Relaxed structures from a DFT study of H2O adsorbed on Ir(100)

They can include metastable forms and reference structures, such as a clean host or a free molecule. Learned potentials proposed many of the starting structures, and made any amorphous part.

A slab (H2Ir80O), relaxed in rev-vdW-DF2 with the first 48 atoms held:
83
Lattice="10.9144 0 0 0 10.9144 0 0 0 22.5" pbc="T T F"
Ir 0 0 6
Ir 2.729 0 6
Ir 5.457 0 6
Ir 8.186 0 6
Ir 0 2.729 6
Ir 2.729 2.729 6
Ir 5.457 2.729 6
Ir 8.186 2.729 6
Ir 0 5.457 6
Ir 2.729 5.457 6
Ir 5.457 5.457 6
Ir 8.186 5.457 6
Ir 0 8.186 6
Ir 2.729 8.186 6
Ir 5.457 8.186 6
Ir 8.186 8.186 6
Ir 1.364 1.364 7.929
Ir 4.093 1.364 7.929
Ir 6.822 1.364 7.929
Ir 9.55 1.364 7.929
Ir 1.364 4.093 7.929
Ir 4.093 4.093 7.929
Ir 6.822 4.093 7.929
Ir 9.55 4.093 7.929
Ir 1.364 6.822 7.929
Ir 4.093 6.822 7.929
Ir 6.822 6.822 7.929
Ir 9.55 6.822 7.929
Ir 1.364 9.55 7.929
Ir 4.093 9.55 7.929
Ir 6.822 9.55 7.929
Ir 9.55 9.55 7.929
Ir 0 0 9.859
Ir 2.729 0 9.859
Ir 5.457 0 9.859
Ir 8.186 0 9.859
Ir 0 2.729 9.859
Ir 2.729 2.729 9.859
Ir 5.457 2.729 9.859
Ir 8.186 2.729 9.859
Ir 0 5.457 9.859
Ir 2.729 5.457 9.859
Ir 5.457 5.457 9.859
Ir 8.186 5.457 9.859
Ir 0 8.186 9.859
Ir 2.729 8.186 9.859
Ir 5.457 8.186 9.859
Ir 8.186 8.186 9.859
Ir 1.363 1.362 11.818
Ir 4.094 1.361 11.817
Ir 6.828 1.37 11.83
Ir 9.545 1.369 11.828
Ir 1.362 4.095 11.817
Ir 4.093 4.097 11.815
Ir 6.828 4.086 11.83
Ir 9.54 4.082 11.833
Ir 1.365 6.823 11.819
Ir 4.092 6.824 11.82
Ir 6.819 6.82 11.817
Ir 9.552 6.818 11.816
Ir 1.367 9.549 11.82
Ir 4.091 9.549 11.821
Ir 6.817 9.55 11.815
Ir 9.554 9.549 11.815
Ir 2.729 0 13.642
Ir 5.461 0.003 13.643
Ir 10.911 0.001 13.643
Ir 0.019 2.729 13.637
Ir 2.73 2.729 13.635
Ir 5.441 2.729 13.632
Ir 0 5.457 13.641
Ir 2.728 5.457 13.641
Ir 5.457 5.456 13.642
Ir 8.186 5.478 13.638
Ir 0 8.185 13.641
Ir 2.729 8.185 13.64
Ir 5.457 8.186 13.641
Ir 8.186 8.186 13.635
Ir 8.188 10.894 13.63
Ir 8.189 2.739 13.709
O 8.12 2.568 15.971
H 8.519 1.687 16.137
H 7.162 2.459 16.146

A slab (H2Ir80O), relaxed in rev-vdW-DF2 with the first 48 atoms held:
83
Lattice="10.9144 0 0 0 10.9144 0 0 0 22.5" pbc="T T F"
Ir 0 0 6
Ir 2.729 0 6
Ir 5.457 0 6
Ir 8.186 0 6
Ir 0 2.729 6
Ir 2.729 2.729 6
Ir 5.457 2.729 6
Ir 8.186 2.729 6
Ir 0 5.457 6
Ir 2.729 5.457 6
Ir 5.457 5.457 6
Ir 8.186 5.457 6
Ir 0 8.186 6
Ir 2.729 8.186 6
Ir 5.457 8.186 6
Ir 8.186 8.186 6
Ir 1.364 1.364 7.929
Ir 4.093 1.364 7.929
Ir 6.822 1.364 7.929
Ir 9.55 1.364 7.929
Ir 1.364 4.093 7.929
Ir 4.093 4.093 7.929
Ir 6.822 4.093 7.929
Ir 9.55 4.093 7.929
Ir 1.364 6.822 7.929
Ir 4.093 6.822 7.929
Ir 6.822 6.822 7.929
Ir 9.55 6.822 7.929
Ir 1.364 9.55 7.929
Ir 4.093 9.55 7.929
Ir 6.822 9.55 7.929
Ir 9.55 9.55 7.929
Ir 0 0 9.859
Ir 2.729 0 9.859
Ir 5.457 0 9.859
Ir 8.186 0 9.859
Ir 0 2.729 9.859
Ir 2.729 2.729 9.859
Ir 5.457 2.729 9.859
Ir 8.186 2.729 9.859
Ir 0 5.457 9.859
Ir 2.729 5.457 9.859
Ir 5.457 5.457 9.859
Ir 8.186 5.457 9.859
Ir 0 8.186 9.859
Ir 2.729 8.186 9.859
Ir 5.457 8.186 9.859
Ir 8.186 8.186 9.859
Ir 1.365 1.367 11.818
Ir 4.098 1.359 11.829
Ir 6.816 1.36 11.829
Ir 9.549 1.367 11.818
Ir 1.362 4.094 11.821
Ir 4.089 4.094 11.815
Ir 6.826 4.094 11.815
Ir 9.553 4.094 11.821
Ir 1.363 6.82 11.82
Ir 4.091 6.824 11.816
Ir 6.824 6.824 11.816
Ir 9.551 6.82 11.82
Ir 1.366 9.547 11.816
Ir 9.549 9.547 11.816
Ir 4.102 9.56 11.833
Ir 6.813 9.559 11.832
Ir 0 -0.001 13.635
Ir 2.711 0.001 13.636
Ir 8.203 0.001 13.634
Ir 0 2.729 13.642
Ir 2.733 2.727 13.643
Ir 8.182 2.725 13.643
Ir 5.456 2.752 13.629
Ir 0 5.458 13.64
Ir 2.729 5.457 13.641
Ir 5.457 5.458 13.634
Ir 8.186 5.457 13.641
Ir 0 8.186 13.641
Ir 2.729 8.186 13.641
Ir 5.457 8.165 13.638
Ir 8.186 8.187 13.641
Ir 5.456 10.901 13.709
O 5.494 0.203 15.967
H 6.367 0.617 16.133
H 4.831 0.904 16.138

A slab (H2Ir80O), relaxed in rev-vdW-DF2 with the first 48 atoms held:
83
Lattice="10.9144 0 0 0 10.9144 0 0 0 22.5" pbc="T T F"
Ir 0 0 6
Ir 2.729 0 6
Ir 5.457 0 6
Ir 8.186 0 6
Ir 0 2.729 6
Ir 2.729 2.729 6
Ir 5.457 2.729 6
Ir 8.186 2.729 6
Ir 0 5.457 6
Ir 2.729 5.457 6
Ir 5.457 5.457 6
Ir 8.186 5.457 6
Ir 0 8.186 6
Ir 2.729 8.186 6
Ir 5.457 8.186 6
Ir 8.186 8.186 6
Ir 1.364 1.364 7.929
Ir 4.093 1.364 7.929
Ir 6.822 1.364 7.929
Ir 9.55 1.364 7.929
Ir 1.364 4.093 7.929
Ir 4.093 4.093 7.929
Ir 6.822 4.093 7.929
Ir 9.55 4.093 7.929
Ir 1.364 6.822 7.929
Ir 4.093 6.822 7.929
Ir 6.822 6.822 7.929
Ir 9.55 6.822 7.929
Ir 1.364 9.55 7.929
Ir 4.093 9.55 7.929
Ir 6.822 9.55 7.929
Ir 9.55 9.55 7.929
Ir 0 0 9.859
Ir 2.729 0 9.859
Ir 5.457 0 9.859
Ir 8.186 0 9.859
Ir 0 2.729 9.859
Ir 2.729 2.729 9.859
Ir 5.457 2.729 9.859
Ir 8.186 2.729 9.859
Ir 0 5.457 9.859
Ir 2.729 5.457 9.859
Ir 5.457 5.457 9.859
Ir 8.186 5.457 9.859
Ir 0 8.186 9.859
Ir 2.729 8.186 9.859
Ir 5.457 8.186 9.859
Ir 8.186 8.186 9.859
Ir 1.363 1.362 11.818
Ir 4.094 1.362 11.818
Ir 6.827 1.369 11.829
Ir 9.545 1.369 11.829
Ir 1.363 4.096 11.816
Ir 4.094 4.096 11.816
Ir 6.83 4.084 11.832
Ir 9.541 4.083 11.832
Ir 1.365 6.823 11.82
Ir 4.092 6.823 11.82
Ir 6.819 6.819 11.816
Ir 9.552 6.819 11.816
Ir 1.367 9.549 11.821
Ir 4.09 9.549 11.821
Ir 6.817 9.549 11.815
Ir 9.554 9.549 11.815
Ir 2.729 0 13.642
Ir 5.462 0.003 13.643
Ir 10.91 0.003 13.643
Ir 0.017 2.728 13.635
Ir 2.729 2.729 13.635
Ir 5.44 2.728 13.634
Ir 0 5.457 13.641
Ir 2.729 5.457 13.64
Ir 5.457 5.456 13.641
Ir 8.186 5.478 13.638
Ir 0 8.186 13.641
Ir 2.729 8.185 13.64
Ir 5.457 8.186 13.641
Ir 8.186 8.185 13.634
Ir 8.186 10.891 13.629
Ir 8.186 2.743 13.709
O 8.175 2.517 15.967
H 8.933 1.918 16.136
H 7.372 1.981 16.134
